Simulation summary

Within DFT (PBEsol), Bi substituting for Sn (next to 6 Au) in AuCuSn2 in P-6m2 (1 in 16) is found to have an a-axis length of 4.245 Å, a lattice constant c of 10.54 Å, an average distance from the dopant site to its 6 nearest neighbors of 2.917 Å and a ΔV/V (per-atom volumes) of 0.895 %.
Within DFT (PBE), the As_{S} defect in monoclinic barium disulfide (BaS2) in C2/c (with 25% arsenic) is found to have an a-axis length of 9.209 Å, a b-axis lattice constant of 4.889 Å, a lattice constant c of 9.324 Å, an average distance from the dopant site to its nearest neighbor of 2.269 Å and a ΔV/V (per-atom volumes) of 4.376 %.
trigonal NbTaVC3 in P3m1 was studied in r2SCAN meta-GGA, where its a-axis length equals 3.106 Å and its lattice constant c equals 7.530 Å.
Within rev-vdW-DF2, the I_{S} defect (site 3 of 4) in rhombohedral GeSb2S4 in R3m (substituted fraction x = 1/16) is found to have an a-axis length of 3.884 Å, a lattice constant c of 38.92 Å, an average distance from the dopant site to its 6 nearest neighbors of 3.188 Å and a ΔV/V (per-atom volumes) of 4.293 %.
Within DFT (PBE), HfTiN2 in Pmmn is found to have an a-axis length of 3.066 Å, a b-axis lattice constant of 5.307 Å, a lattice constant c of 5.274 Å, a theoretical density of 9.844 g/cm³, an average nearest-neighbor distance of 2.185 Å and a minimum distance between any two atoms of 2.169 Å.
Within DFT-LDA, monoclinic Ge2Si4C in Cm is found to have an a-axis length of 12.13 Å, a b-axis lattice constant of 3.632 Å and a lattice constant c of 10.91 Å.
Within DFT (PBE), cubic calcium fluoride hydride (CaHF) in F-43m is found to have an a-axis length of 5.472 Å, a theoretical density of 2.436 g/cm³, an average nearest-neighbor distance of 2.369 Å and a minimum distance between any two atoms of 2.369 Å.
Hf substituting for Bi in LiBiF6 in R-3 (1 in 4) was studied in DFT (PBE), where its a-axis length equals 5.462 Å, its lattice constant c equals 14.14 Å, its average distance from the dopant site to its 6 nearest neighbors equals 2.008 Å and its ΔV/V (per-atom volumes) equals 2.653 %.
Within DFT-LDA, a (010)-oriented slab of TiGeSi (thickness ≈ 8 Å, indices referred to the ordered cell) is found to have an a-axis length of 4.844 Å, a b-axis lattice constant of 4.918 Å, an average nearest-neighbor distance of 2.520 Å and a distance between the outermost atomic planes of 7.289 Å.
Within DFT (PBEsol), the Ga_{Cd} defect in monoclinic Ti2MnCdO6 in Pc (substituted fraction x = 1/4) (remark: not the ground state) is found to have an a-axis length of 5.187 Å, a b-axis lattice constant of 5.302 Å, a lattice constant c of 9.155 Å, an average distance from the dopant site to its 8 nearest neighbors of 2.353 Å and a ΔV/V (per-atom volumes) of -1.625 %.
tetragonal ordered Mo0.5W0.5O3 in P4mm was studied in DFT (PBE), where its a-axis length equals 5.313 Å.
Within DFT (PBE), monoclinic Mo2W5 in C2/m is found to have an a-axis length of 9.527 Å, a b-axis lattice constant of 4.487 Å, a lattice constant c of 5.272 Å, a theoretical density of 16.46 g/cm³, an average nearest-neighbor distance of 2.747 Å and a conventional unit cell angle β of 95.77 deg.
orthorhombic ordered AlAs0.75Sb0.25 in Amm2 was studied in DFT (PBE), where its a-axis length equals 4.144 Å, its b-axis lattice constant equals 8.289 Å and its lattice constant c equals 11.71 Å.
Within DFT (PBEsol), a freestanding sheet of SbGaSe2Te is found to have an a-axis length of 3.912 Å, an average nearest-neighbor distance of 2.747 Å, a distance between the outermost atomic planes of 6.566 Å and a mean interatomic distance between gallium and its 6 nearest neighbouring atoms of 2.683 Å.
The Sb_{Mg} defect in trigonal ordered Mg0.5Cd0.5S0.5Se0.5 in P3m1 (substituted fraction x = 1/9) was studied in DFT (PBEsol), where its a-axis length equals 4.182 Å, its lattice constant c equals 6.844 Å, its average distance from the dopant site to its 4 nearest neighbors equals 2.781 Å and its ΔV/V (per-atom volumes) equals 1.934 %.
PbFCl-type SrFI was studied in DFT (PBE), where its a-axis length equals 4.257 Å, its lattice constant c equals 9.973 Å, its theoretical density equals 4.291 g/cm³, its average nearest-neighbor distance equals 2.834 Å and its mean interatomic distance between strontium and its 4 nearest neighbouring atoms equals 2.529 Å. Experiment gives it a = 4.253, c = 8.833 Å (PbFCl type).
Within DFT (PBEsol), trigonal Nb2TaTiN4 in P3m1 ((0001) biaxial strain, ε∥ = +1.5%) is found to have an a-axis length of 2.990 Å and a lattice constant c of 10.74 Å.
Pd substituting for Rh (next to 6 Rh and 6 Ti) in Ti3Rh5 in Pbam (10% Pd) was studied in DFT (PBE), where its a-axis length equals 5.423 Å, its b-axis lattice constant equals 10.56 Å, its lattice constant c equals 4.112 Å, its average distance from the dopant site to its 12 nearest neighbors equals 2.797 Å and its ΔV/V (per-atom volumes) equals 0.623 %.
Within DFT (PBE), B2 muriate of potash in Pm-3m is found to have an a-axis length of 3.821 Å, a theoretical density of 2.219 g/cm³, an average nearest-neighbor distance of 3.309 Å and a minimum distance between any two atoms of 3.309 Å. Measurements on KCl (sylvite, Fm-3m) find a density of 2 g/cm³.
Within DFT (PBEsol), inverse spinel MgGa2O4 in Imma is found to have an a-axis length of 5.826 Å, a b-axis lattice constant of 5.917 Å and a lattice constant c of 8.257 Å.
Within DFT-LDA, tetragonal TiCs2BrI5 in I4mm is found to have an a-axis length of 7.783 Å, a lattice constant c of 10.86 Å, a theoretical density of 5.189 g/cm³, an average nearest-neighbor distance of 2.916 Å and an avg. NN distance (I) of 2.723 Å.
hexagonal ordered W0.5Mo0.5Se2 in P-6m2 was studied in PBE+D3(BJ), where its a-axis length equals 3.276 Å and its lattice constant c equals 12.74 Å.
Sn substituting for Sb in SrCuSb in P63/mmc (1 in 8) was studied in r2SCAN meta-GGA, where its a-axis length equals 4.499 Å, its lattice constant c equals 8.998 Å, its average distance from the dopant site to its 3 nearest neighbors equals 2.582 Å and its ΔV/V (per-atom volumes) equals 0.474 %.
trigonal ordered W0.5Mo0.5Al5 in P312 was studied in DFT (PBEsol), where its a-axis length equals 4.879 Å and its lattice constant c equals 8.827 Å.
orthorhombic SnCs2Br2I4 in Imm2 was studied in DFT (PBE), where its a-axis length equals 8.416 Å, its b-axis lattice constant equals 11.80 Å, its lattice constant c equals 8.342 Å, its theoretical density equals 4.216 g/cm³, its average nearest-neighbor distance equals 3.101 Å and its minimum distance between any two atoms equals 2.671 Å.
tetragonal MnVP in P4/nmm was studied in DFT (PBE), where its a-axis length equals 3.462 Å, its lattice constant c equals 6.063 Å, its theoretical density equals 6.255 g/cm³, its average nearest-neighbor distance equals 2.363 Å and its minimum distance between any two atoms equals 2.344 Å.
The F_{O} defect (site 3 of 4) in monoclinic ordered Hf0.5Zr0.5O2 in P2_1/m (with 6.25% fluorine) was studied in DFT (PBEsol), where its a-axis length equals 5.126 Å, its b-axis lattice constant equals 3.594 Å, its lattice constant c equals 7.152 Å, its average distance from the dopant site to its 2 nearest neighbors equals 2.215 Å and its ΔV/V (per-atom volumes) equals 0.127 %.
Within DFT (PBE), the Bi_{Mg} defect in hexagonal MgLa4OS6 in P6_3mc (substituted fraction x = 1/4) is found to have an a-axis length of 9.544 Å, a lattice constant c of 6.946 Å, an average distance from the dopant site to its 6 nearest neighbors of 2.894 Å and a ΔV/V (per-atom volumes) of 1.366 %.
Within DFT (PBE), tetragonal Ag2Sc in I4/mmm is found to have an a-axis length of 3.566 Å and a lattice constant c of 8.977 Å. In the lab, it shows a = 3.519, c = 8.992 Å (MoSi2 type).
The Si_{Ga} defect (site 2 of 2) in tetragonal Ga2MgGeN4 in I-4 (substituted fraction x = 1/10) was studied in DFT (PBEsol), where its a-axis length equals 4.529 Å, its lattice constant c equals 8.993 Å, its average distance from the dopant site to its 4 nearest neighbors equals 1.778 Å and its ΔV/V (per-atom volumes) equals -0.065 %.
cubic niobium iron antimonide (NbFeSb) in F-43m was studied in DFT (PBE), where its a-axis length equals 5.954 Å, its theoretical density equals 8.514 g/cm³, its average nearest-neighbor distance equals 2.578 Å and its minimum distance between any two atoms equals 2.578 Å. In experiments on it, a = 5.95 Å (half-Heusler).
Within DFT (PBEsol), orthorhombic ordered Ba0.5Ca0.5ZrO3 in Imm2 is found to have an a-axis length of 5.837 Å, a b-axis lattice constant of 8.126 Å, a lattice constant c of 5.792 Å, a theoretical density of 5.510 g/cm³, an average nearest-neighbor distance of 2.163 Å and a minimum distance between any two atoms of 2.066 Å.